Computed values

α-cristobalite SiO2(101) surface with 4.9 single silanol groups/nm², reaction O-H* + Si(OEt)4 + H2O → O-Si(OEt)3* + EtOH + H2O (first ligand exchange), slab area 1.63 nm² per cell by r2SCAN+rVV10 -> ΔZPE (adsorbed reactants → transition state) -0.12 eV, ΔZPE (separated reactants → transition state) 0.00 eV, zero-point correction to the co-adsorption energy of both molecules before reaction 0.12 eV, ZPE(separated products) − ZPE(separated reactants) 0.00 eV